Computed values

## Ag_Si in NiSi(111) (Ni/Si-terminated, site depth 2.5 Å), b < a < c setting
RPBE on rescaled rev-vdW-DF2 geometries results
remark: the same calculation in rev-vdW-DF2 missed its lab check on pure metals
substitution energy (Ag taken from solid Ag, Si returned to solid Si): 1.80 eV
segregation energy (from the like site 4.9 Å deep, negative if this site is favored): -0.02 eV

## Si-terminated Mo<sub>3</sub>Si(110) with one Si atom in the surface plane replaced by W
BEEF-vdW on rescaled rev-vdW-DF2 geometries results
remark: the same calculation in rev-vdW-DF2 missed its lab check on pure metals
substitution energy (W taken from solid W, Si returned to solid Si): 3.06 eV
segregation energy (from the like site 3.2 Å deep, negative if this site is favored): 0.95 eV

## B in place of one Si atom in the top plane of the Si-terminated C49-TiSi2(021) surface, axes a < c < b
rev-vdW-DF2 results
remark: this method missed its lab check on pure metals; the real surface would probably be partly covered by its own adatoms
substitution energy (B taken from gaseous BH3 minus 3/2 H2, Si returned to solid Si): 0.05 eV
segregation energy (from the like site 5.4 Å deep, negative if this site is favored): 0.59 eV

## B_Si in CoSi(100) (Co/Si-terminated, site depth 4.4 Å)
BEEF-vdW on rescaled rev-vdW-DF2 geometries results
remark: the same calculation in rev-vdW-DF2 missed its lab check on pure metals; the clean slab may be magnetic
substitution energy (B taken from gaseous BH3 minus 3/2 H2, Si returned to solid Si): 0.65 eV

## Al-terminated Al<sub>3</sub>Ti(110) with one Al atom in the surface plane replaced by C, optimized geometry has C off its nominal site
BEEF-vdW on rescaled rev-vdW-DF2 geometries results
remark: the same calculation in rev-vdW-DF2 missed its lab check on pure metals
substitution energy (C taken from gaseous CH4 minus 2 H2, Al returned to solid Al): 3.09 eV
segregation energy (from the like site 5.4 Å deep, negative if this site is favored): -0.60 eV

## Sb substituting for one Ir atom 2.2 Å beneath the stepped Ir(211) surface
BEEF-vdW on rescaled rev-vdW-DF2 geometries results
remark: the same calculation in rev-vdW-DF2 missed its lab check on pure metals
substitution energy (Sb taken from gaseous SbH3 minus 3/2 H2, Ir returned to solid Ir): -0.48 eV
segregation energy (from the like site 4.6 Å deep, negative if this site is favored): -0.41 eV

## I in place of one Si atom in the top plane of the Si-terminated tetragonal WSi2(112) surface, I relaxes off the site
r2SCAN+rVV10 on rescaled rev-vdW-DF2 geometries results
remark: the same calculation in rev-vdW-DF2 missed its lab check on pure metals
substitution energy (I taken from gaseous HI minus ½ H2, Si returned to solid Si): -0.77 eV
segregation energy (from the like site 4.4 Å deep, negative if this site is favored): -5.35 eV

## Si-terminated IrSi(011) with one Ir atom 0.6 Å below the surface replaced by Cu, b < a < c setting
BEEF-vdW on rescaled rev-vdW-DF2 geometries results
remark: the same calculation in rev-vdW-DF2 missed its lab check on pure metals
substitution energy (Cu taken from solid Cu, Ir returned to solid Ir): 0.71 eV
segregation energy (from the like site 3.5 Å deep, negative if this site is favored): -0.11 eV

## F substituting for one Cu atom at a depth of 1.8 Å in Cu(100)
BEEF-vdW on rescaled rev-vdW-DF2 geometries results
remark: the same calculation in rev-vdW-DF2 missed its lab check on pure metals; metastable, as the impurity lies over 1 eV lower away from the site
substitution energy (F taken from gaseous HF minus ½ H2, Cu returned to solid Cu): 1.66 eV
segregation energy (from the like site 5.4 Å deep, negative if this site is favored): -0.04 eV

## single Pd_Al defect 5.8 Å beneath the Al-terminated RuAl(100) surface
BEEF-vdW on rescaled rev-vdW-DF2 geometries results
remark: the same calculation in rev-vdW-DF2 missed its lab check on pure metals
substitution energy (Pd taken from solid Pd, Al returned to solid Al): 2.40 eV

## Cu substituting for one Mo atom at a depth of 1.2 Å in Si-terminated hexagonal MoSi<sub>2</sub>(10-11)
r2SCAN+rVV10 on rescaled rev-vdW-DF2 geometries results
remark: the same calculation in rev-vdW-DF2 missed its lab check on pure metals
substitution energy (Cu taken from solid Cu, Mo returned to solid Mo): 2.11 eV
segregation energy (from the like site 4.6 Å deep, negative if this site is favored): -0.88 eV

## In substituting for one W atom at a depth of 4.4 Å in W(110)
rev-vdW-DF2 results
remark: this method missed its lab check on pure metals
substitution energy (In taken from gaseous InH3 minus 3/2 H2, W returned to solid W): -0.17 eV

## Zn substituting for one Si atom 2.1 Å beneath the Ru/Si-terminated (110) surface of CsCl-type RuSi
RPBE on rescaled rev-vdW-DF2 geometries results
remark: the same calculation in rev-vdW-DF2 missed its lab check on pure metals
substitution energy (Zn taken from solid Zn, Si returned to solid Si): 1.07 eV
segregation energy (from the like site 4.2 Å deep, negative if this site is favored): 0.27 eV

## Rh in place of one Sc atom 4.9 Å below the Al/Sc-terminated Al3Sc(111) surface
rev-vdW-DF2 results
remark: this method missed its lab check on pure metals
substitution energy (Rh taken from solid Rh, Sc returned to solid Sc): 1.03 eV

## Hf in place of one Ni atom 0.7 Å below the Si-terminated NiSi2(111) surface
BEEF-vdW on rescaled rev-vdW-DF2 geometries results
remark: the same calculation in rev-vdW-DF2 missed its lab check on pure metals
substitution energy (Hf taken from solid Hf, Ni returned to ferromagnetic solid Ni): 1.24 eV

## substitutional Ag on one Al site 4.7 Å below the Al-terminated θ-CuAl<sub>2</sub>(001) surface
rev-vdW-DF2 results
remark: this method missed its lab check on pure metals
substitution energy (Ag taken from solid Ag, Al returned to solid Al): 0.39 eV

## Al substituting for one Ta atom at a depth of 2.2 Å in Ta(110)
BEEF-vdW on rescaled rev-vdW-DF2 geometries results
remark: the same calculation in rev-vdW-DF2 missed its lab check on pure metals
substitution energy (Al taken from solid Al, Ta returned to solid Ta): -0.06 eV
segregation energy (from the like site 4.6 Å deep, negative if this site is favored): 0.26 eV

## single O_Si defect 6.1 Å beneath the Si-terminated CoSi<sub>2</sub>(111) surface, optimized geometry has O off its nominal site
BEEF-vdW on rescaled rev-vdW-DF2 geometries results
remark: the same calculation in rev-vdW-DF2 missed its lab check on pure metals; the thin clean slab is slightly more stable with its upper planes slid; in this small cell a structure with slid planes lies lower
substitution energy (O taken from gaseous H2O minus H2, Si returned to solid Si): 2.79 eV

## Si in place of one Rh atom 3.7 Å below the Rh(100) surface
r2SCAN+rVV10 on rescaled rev-vdW-DF2 geometries results
remark: the same calculation in rev-vdW-DF2 missed its lab check on pure metals
substitution energy (Si taken from solid Si, Rh returned to solid Rh): -1.19 eV

## substitutional C on the Rh site 0.5 Å below the Si-terminated (011) surface of MnP-type RhSi, indexed with b < a < c, C off-site after relaxation
rev-vdW-DF2 results
remark: this method missed its lab check on pure metals
substitution energy (C taken from gaseous CH4 minus 2 H2, Rh returned to solid Rh): 4.63 eV

## Ge substituting for one Ru atom at a depth of 4.6 Å in Ru(10-10)
rev-vdW-DF2 results
remark: this method missed its lab check on pure metals
substitution energy (Ge taken from solid Ge, Ru returned to solid Ru): 0.33 eV

## Ni(100) (FM state) with Ge on one Ni site 3.4 Å deep
r2SCAN+rVV10 on rescaled rev-vdW-DF2 geometries results
remark: the same calculation in rev-vdW-DF2 missed its lab check on pure metals
substitution energy (Ge taken from solid Ge, Ni returned to ferromagnetic solid Ni): -0.77 eV
segregation energy (from the like site 5.2 Å deep, negative if this site is favored): 0.05 eV

## Sn in place of one Al atom 4.4 Å below the Al/Ir-terminated IrAl(110) surface
rev-vdW-DF2 results
remark: this method missed its lab check on pure metals
substitution energy (Sn taken from solid α-Sn, Al returned to solid Al): 2.85 eV

## Ti_Al in γ-TiAl(110) (Al termination, depth 5.5 Å), (hkl) based on the 4-atom cell
BEEF-vdW on rescaled rev-vdW-DF2 geometries results
remark: the same calculation in rev-vdW-DF2 missed its lab check on pure metals
substitution energy (Ti taken from solid Ti, Al returned to solid Al): 0.94 eV